Computed values

| crystal | space group | system | functional | remark | result |
|---|---|---|---|---|---|
| PbSnTe2 | R-3m | - | r²SCAN | - | energy of the cheapest swap of two unlike atoms 0.01 eV |
| inverse spinel magnesium orthotitanate | No. 74 | - | r²SCAN | - | electronic permittivity by r2SCAN 3.87 |
| ScRh2Sn2 | Pmmn | - | r²SCAN | - | formation energy -0.77 eV/atom |
| monoclinic ordered Hf1.5Zr0.5N | No. 6 | slab: large | RPBE | +1.66 eV and +0.99 eV on other faces | adsorption energy of H less that of N by RPBE 2.151 eV |